Calculated properties

one-shot HSE06 on r2SCAN+rVV10 orbitals and geometries gives a free-standing (001) film of 6 cation layers cut from θ (C2/m) Al2O3 (indexed on a 11.8 × 2.9 × 5.6 Å cell, bare) (remark: not checked against measurements) an energy of the crystal that it was cut from relative to the bulk α (corundum, R-3c) phase of 45.1 meV per cation.